DFT results

r2SCAN run on Sr3YGaN4 (space group P-1, #2), ISPIN = 1 finished: density = 5.03 g/cm³, atomization energy per atom = 4.43 eV/atom
r²SCAN+rVV10 run on Cu3Ge2Sb5 (space group R-3m, #166) finished: magnetic moment = 0.00 Bohr magnetons per atom